First-principles data

crystal, symmetry, system, method, "E_g (DMFT, paramagnetic) [eV]", largest dynamically screened local magnetic moment along a single axis in the paramagnetic phase (DMFT) [μ_B], maximum instantaneous local moment along a single axis (DMFT) [μ_B]
hexagonal Mn4NbTi, P63mc, "double counting: fixed, bands: r2scan, kelvin: 600", "r2SCAN+DMFT at 600 K with a fixed double counting, paramagnetic", 0.0, 0.83, 2.21